r²SCAN predicts that an In atom (bonded to 6 O; 3.95 Å from the defect) at an O vacancy holding one H (charge -1; as H on metal; the missing O was bonded to 3 In; nearest metals In at 1.8 Å, In at 2.1 Å, In at 2.7 Å, In at 3.5 Å and In at 3.6 Å) in amorphous InZnO_x (In/Zn = 2/1) (remark: such values missed their lab check, which had only other elements; a learned potential made the glass; it may ionize in a larger cell; metals trap two of the electrons, and in HSE06 such forms are almost never as stable as charge +1) has a quadrupole coupling C_Q of ¹¹⁵In of -168 MHz and a field-gradient asymmetry η of 0.27.